Simulation summary

According to r2SCAN-L, K₂AcBiS₄ (P2/m, monoclinic) (with the lattice vectors of K₂AcBiSe₄) has a calculated band gap of 1.98 eV.
According to DFT (r2SCAN), ZnPb₂SnS₄ (C2/m, monoclinic) (remark: doubtful: it relaxed to a cell whose proportions differ from the given one's by over 8%) has a calculated band gap of 0.48 eV.
At the hybrid DFT (HSE06) level, InYAl₂N₄ (P3m1, trigonal) shows a calculated band gap of 2.43 eV.
Experimentally, unstrained WO3 (P21/c) has a band gap of 2.8 eV (approximate). At the DFT-PBEsol level, WO₃ (Pbcn, orthorhombic) (biaxially strained by -2% in the (001) plane) shows a calculated band gap of 1.33 eV.
According to hybrid DFT (HSE06), Hg₇Se₆Te (R3m, rhombohedral) has a calculated band gap of 0.00 eV.
According to hybrid DFT (HSE06), W₂MoCo₂Si₄ (P3m1, trigonal) has a calculated band gap of 0.00 eV.
According to HSE06+D3, C10H8N2S2 (P21/c) (at 3 GPa) has a calculated band gap of 3.37 eV.
At the DFT-PBEsol level, PbCd2ZnSe4 (P1) (P1 order with 58% unlike pairs) shows a calculated band gap of 0.89 eV.
At the HSE12 level, Cu4Ge2TeSSe4 (Cm) shows a calculated band gap of 1.27 eV.
According to hybrid DFT (HSE06), Sb6SeTe8 (P3m1) has a calculated band gap of 0.36 eV.
According to hybrid DFT (HSE06), Pb₃Hg₅S₈ (P3m1, trigonal) has a calculated band gap of 0.92 eV.
Experiment gives ZnS0.5Te0.5 (alloy) a band gap of 2.36 eV. At the DFT (LDA) level, ordered ZnS₀.₅Te₀.₅ (I-42d, tetragonal) shows a calculated band gap of 1.32 eV.
At the DFT-PBEsol level, Ag₂GeSTe₂ (Cmc2₁, orthorhombic) (uniaxial strain ε = +1.6% along [100]) shows a calculated band gap of 0.00 eV.
At the vdW-DF3-opt1 level, Al₅SiTe₄ (I4/m, tetragonal) shows a calculated band gap of 0.00 eV.
According to hybrid DFT (HSE06), CrVO4-type InVO₄ has a calculated band gap of 4.83 eV.
According to hybrid DFT (HSE06), InCoS₂ (R-3m, rhombohedral) has a calculated band gap of 0.00 eV.